Simulation summary

α-cristobalite SiO2(101) slab with single (Q3) silanols at a coverage of 4.9 nm⁻², C atom (in C9H17N2Zr; bonded to 3 H and N; one of 4 alike) of the adsorbed product of the step O-H* + ZrCp(NMe2)3 → O-Zr(C5H5)(NMe2)2* + HNMe2, coverage 0.61 per nm² by HSE06 ΔSCF on r2SCAN+rVV10 geometries (remark: not checked against measurements; the product may have lower forms) -> shift in C 1s binding energy from that of C bonded to 3 H and N in tris(dimethylamido)cyclopentadienylzirconium vapour 0.40 eV
amorphous Al2O3 bearing 7.2 OH groups per square nanometer, C atom (in a molecule with no bond to the surface; bonded to 3 H and Pt; one of 3 alike) of intact adsorbed Pt(MeCp)Me3, coverage 0.90 per nm² by r2SCAN ΔSCF on r2SCAN+rVV10 geometries (remark: not checked against measurements; one small patch, and a learned potential made the glass; the surface is metastable, as it has a lower form) -> core-level C 1s binding-energy shift (relative to C bonded to 3 H and Pt in gaseous Pt(MeCp)Me3) -0.55 eV, initial-state part of the C 1s shift (relative to C bonded to 3 H and Pt in gaseous Pt(MeCp)Me3) 0.10 eV, final-state (screening) part of the C 1s shift (relative to C bonded to 3 H and Pt in gaseous Pt(MeCp)Me3) -0.65 eV
fluorinated (-111) surface of monoclinic HfO2 with 18.3 F atoms per nm², C atom (bonded to 3 H and C; one of 4 alike) of intact adsorbed SiH3(NiPr2), coverage 0.76 per nm² by r2SCAN ΔSCF on r2SCAN+rVV10 geometries (remark: not checked against measurements; the surface is metastable, as it has a lower form; a bond of the surface opens) -> C 1s core-level shift with respect to C bound to 3 H and another C in gaseous SiH3(NiPr2) -0.23 eV, C 1s chemical shift in the initial-state approximation, referenced to carbon bonded to 3 H and one C in the free SiH3(NiPr2) molecule 0.69 eV, final-state contribution to the C 1s core-level shift relative to C bonded to 3 H and C in gas-phase SiH3(NiPr2) -0.92 eV